Computed values

According to RPBE ΔSCF on r2SCAN+rVV10 geometries, a surface Ru atom (bonded to H and 9 Ru; level with the adsorbate-free surface's top heavy atom; one of 2 alike) beside reacted SiH2(NMe2)2 (split into C4H13N2Si (on Ru) and H (on Ru)) on bare Ru(0001) (coverage 0.99 per nm²) (remark: its lab check passed, but had no case like this; other products may be lower) has a core-level Ru 3d5/2 binding energy (from the Fermi level, calibrated to one measured line) of 279.69 eV and a core-level Ru 3d5/2 binding-energy shift (relative to the substrate's own line) of -0.31 eV. At the r2SCAN+rVV10 level, a shorted capacitor of polar (Pca21) Hf0.5Zr0.5O2 (001) between Ti-ended TiN(111) electrodes (8 cation planes thick, ordered alloy, rock-salt TiN strained to fit the film, abrupt single-domain model, polarization counted from cubic fluorite, polarized from bottom to top, with one O moved from the film's outermost layer into the electrode at the bottom interface, one per 79 Å², neutral cell) (remark: not checked against measurements; an electrode reconstructed; the vacancy moved or changed its form; the defect is spread over several sites; the film became distorted at an interface) shows a distance from the emptied site to the nearest Zr (after relaxation) of 2.36 Å, a distance from the emptied site to the nearest Ti (after relaxation) of 2.06 Å, a distance from the emptied site to the nearest O (after relaxation) of 2.71 Å, a distance from the emptied site to the nearest N (after relaxation) of 0.08 Å, a distance from the emptied site to the nearest Hf (after relaxation) of 2.13 Å and a distance from the moved O to the nearest Ti (after relaxation) of 2.11 Å. According to ωB97X-D3(BJ), gaseous Pd(acac)2 (name: bis(acetylacetonato)palladium) has a Pd-O distance (center to ligand) of 1.983 Å, a smallest O-Pd-O angle of 86 degrees and a largest O-Pd-O angle of 180 degrees. According to B2GP-PLYP-D3(BJ)//ωB97X-D3(BJ), the formation of the NbH2⁺/H⁻ ion pair (cation rearranged) in electron collisions with free NbH3 molecules (remark: not checked against measurements; a structure keeps a stray imaginary mode) has a thermochemical threshold energy at 0 K of 9.19 eV. According to r2SCAN on r2SCAN+rVV10 geometries, one CH4 molecule in hydrogenated amorphous silicon carbonitride (SiCN:H) with 39% H (modelled as Si36N22C28H54) (at one cell's lowest site, centred 2.66 Å from the nearest atom of the undisturbed glass, closest contact H to H 2.36 Å) (remark: not checked against measurements; the glass is a bond-switching model) has a solution energy (from the free gas, negative if bound) of -0.05 eV. At the rev-vdW-DF2 level, the reaction cyclo[CH2CH2CHCHCH]* → CpH* + H* on Ru/Si-terminated CsCl-type RuSi(110) shows a C-H distance in the transition state (breaking bond) of 1.67 Å, a magnitude of the transition state's imaginary frequency (rigid slab) of 414 cm-1, a net Bader charge on the adsorbate in the transition state of -0.08 e and a zero-point correction to the forward barrier of -0.17 eV. At the DFT-LDA level, Zr-substituted wurtzite AlN (cation-site fraction 6.25%) with compensating cation vacancies (cation-site fraction 2.08%) ((0001) film, equibiaxial strain +2%, one SQS realization, cell contents Al44Zr3N48) (remark: not checked against measurements) shows a static permittivity perpendicular to c (at fixed strain) of 9.01 and a static permittivity along c (at fixed strain) of 12.87. According to ωB97M-V//r2SCAN+rVV10, the reaction O-[C3H9Si]* + Hf(OiPr)4 → O-Hf(OiPr)3* + [C3H9Si]OiPr (Hf(OiPr)4 = tetraisopropoxohafnium) at a full inhibitor layer of (dimethylamino)trimethylsilane (bound by SiMe3(NMe2) + H* → SiC3H9* + C2H7N; 2.8 per nm²), less one molecule per cell, on amorphous SiO2 with 4.1 OH per nm² (1.45 nm² cell) (remark: not checked against measurements; one patch of a glass that a learned potential made; the slab has a lower form) has a reaction energy (from the separated reactants to the adsorbed products) of -1.21 eV and a reaction energy (from the separated reactants to the separated products) of -0.75 eV.